{"compound": "orthorhombic CdZn₄Te₄S", "space_group": "#44", "system": "nitrogen at the sulfur position (N_S), under the most favorable growth conditions for the defect", "method": "r2SCAN+rVV10 with HSE06 band edges", "E_form at the VBM (q = 0) [eV]": 2.34, "E_form at the VBM (q = -1) [eV]": 2.39}
{"compound": "orthorhombic hafnium iron phosphide (HfFeP)", "space_group": "#62", "system": "(100) face, terminated by a half layer of Hf, with Hf beneath and, on the other side, terminated by a half layer of Hf, with Fe beneath", "method": "r²SCAN", "average surface energy [J/m^2]": 2.39, "mean surface stress (fxx + fyy)/2 (tension positive) [N/m]": 0.9}
{"compound": "Sr2Sb2O2Se3", "space_group": "C2/m", "system": "Nd on Sr's site, in the growth that favours it most", "method": "r2SCAN with HSE06 band edges", "remark": "By its imaginary polar vibration the perfect crystal would distort at 0 K, and these numbers are for the undistorted form", "defect formation energy at mid-gap [eV]": 0.75}
{"compound": "monoclinic Sc₂GeTe₄", "space_group": "#12", "method": "r2SCAN+rVV10 with HSE06 band edges", "p-type doping limit above the VBM [eV]": 0.26, "n-type doping limit (E_CBM − EF) [eV]": 0.53}
{"compound": "hexagonal silicon carbide", "space_group": "#186", "system": "(101̄2) face, terminated by C (out of Si₂C), with Si, C (out of SiC), Si, C (out of SiC₂), C (out of SiC), a half layer of Si, Si, SiC, Si, 2 C, C (out of SiC), Si₂C, Si, Si, C, 2 C, SiC, 2 Si, Si and C beneath, from the bulk band edges", "method": "HSE06", "CBM depth below vacuum [eV]": 3.63, "experimental value": "SiC (6H, P63mc): electron affinity 3.8 eV"}
{"compound": "orthorhombic barium strontium oxide (BaSr₂O₃)", "space_group": "#71", "system": "native oxygen interstitial (Oᵢ)", "method": "HSE06", "remark": "further charges may be stable", "transition level (0/2-) above Ev [eV]": 2.45, "transition level (0/2-) below Ec [eV]": 1.48}
{"compound": "TaNiP", "space_group": "Pnma", "system": "(210) surface, ending in P over Ta", "method": "r²SCAN", "work function φ [eV]": 4.43}
{"compound": "D03 FeCo₃", "system": "(111) face, Fe-terminated, with Co beneath", "method": "r²SCAN", "work function φ [eV]": 3.97}
{"compound": "monoclinic calcium tantalum oxide (Ca₄Ta₂O₉)", "space_group": "#14", "system": "(103̄) face, Ca₂Ta₂O₅-terminated, with O beneath", "method": "r²SCAN", "ESS − EV (filled surface states) [eV]": 0.54, "mean of the two principal surface stresses (tension positive) [N/m]": 0.1}
{"compound": "tetragonal barium yttrium iron oxide (Ba₂YFe₃O₈)", "space_group": "#123", "system": "neutral missing barium atom (V_Ba), Ba-rich growth conditions", "method": "r2SCAN+U", "Δμ_tot [μB]": 0.0}
{"compound": "monoclinic barium iridium silicide (BaIr₂Si₉)", "space_group": "#15", "system": "(001) face, Si-terminated, with 2 Si beneath, from the bulk band edges", "method": "HSE06", "ionisation energy [eV]": 4.43}
{"compound": "hexagonal ScAlCO", "space_group": "#186", "system": "missing aluminum atom (V_Al)", "method": "r2SCAN with HSE06 band edges", "remark": "further charges may be stable", "N_unpaired (q = +3)": 0.00, "N_unpaired (q = -1)": 2, "N_unpaired (q = -2)": 1, "N_unpaired (q = -3)": 0.00}
{"compound": "tetragonal intermetallic Hf₂Au", "space_group": "#139", "system": "neutral missing hafnium atom (V_Hf), Hf-rich growth conditions", "method": "r²SCAN", "ΔEf without atomic relaxation [eV]": 3.72}
{"compound": "cubic gadolinium ruthenium oxide (Gd₄Ru₆O₁₉)", "space_group": "#197", "system": "(211) face, O-terminated, with O, Ru (out of RuO), Ru and 3 O beneath and, on the other side, O-terminated, with O (out of RuO), GdO₃ and RuO beneath", "method": "r²SCAN", "average surface energy [J/m^2]": 1.26, "mean surface stress (fxx + fyy)/2 (tension positive) [N/m]": 1.4}
{"compound": "hexagonal barium arsenide (Ba₅As₃)", "space_group": "#193", "system": "(101̄1) face, BaAs-terminated, with Ba beneath and, on the other side, Ba-terminated, with As beneath", "method": "r2SCAN+rVV10", "average surface energy [J/m^2]": 0.64, "mean surface stress (fxx + fyy)/2 (tension positive) [N/m]": 0.0}
{"compound": "trigonal AlSiS₃", "space_group": "#162", "method": "HSE06", "calculated monolayer bandgap Eg [eV]": 3.76}